## gaseous Rh(thd)(CO), name: carbonyl(2,2,6,6-tetramethyl-3,5-heptanedionato)rhodium
G0W0@ωB97X-D3(BJ)//ωB97X-D3(BJ) results
remark: not checked against measurements
binding energy of occupied level 1 (counted from the highest, with levels of like energy grouped): 7.6 eV
binding energy of occupied level 2 (counted from the highest, with levels of like energy grouped): 7.9 eV
binding energy of occupied level 3 (counted from the highest, with levels of like energy grouped): 8.3 eV
binding energy of occupied level 4 (counted from the highest, with levels of like energy grouped): 9.0 eV
binding energy of occupied level 5 (counted from the highest, with levels of like energy grouped): 9.1 eV
binding energy of occupied level 6 (counted from the highest, with levels of like energy grouped): 10.1 eV

## gaseous SnOF2, name: difluorooxotin
G0W0@ωB97X-D3(BJ)//ωB97X-D3(BJ) results
binding energy of occupied level 1 (counted from the highest, with levels of like energy grouped): 11.5 eV